PBE0 gives Ta incorporated on the Hf sublattice adjacent to Al incorporated on the Hf sublattice in polar orthorhombic hafnium oxide [No. 29] (remark: the host may rearrange around Al_Hf(+1)) a binding energy of the complex (positive means attraction) for (Al_Hf–Ta_Hf)[2+] from Al_Hf[1+] + Ta_Hf[1+] of 0.15 eV.